DFT results

Task: estimate the transition-state theory on r2SCAN+rVV10 (no better than guessing on published processes) result for the initial uptake of bis(ethylcyclopentadienyl)ruthenium after the inhibitor (dimethylamino)trimethylsilane (100 Pa; a layer with a one-molecule gap in each cell wherever it stays, which leaves SiOCH with none) on Cu2O(100) with 5.6 bridging OH per nm² (a model of copper's native oxide) versus methylated amorphous SiO2 (a model of SiOCH), with 2.8 Si-CH3 and 1.4 OH per nm² (precursor at 10 Pa) (remark: this method missed its lab check on sticking probabilities; first steps on ideal surfaces, not a film's selectivity; one patch of a glass that a learned potential made; the limits are for a further step that takes 1 s or no time; the slab may have a lower form; this approach missed its lab check on selectivity; uptake on SiOCH may be too high; uptake on oxidised Cu is rough).
Answer: lower bound on log₁₀(r_Cu,ox/r_SiOCH) for oxidized Cu at 150 °C 3.5 and upper bound of the log10 uptake-rate ratio of oxidised Cu to SiOCH at 150 °C 7.4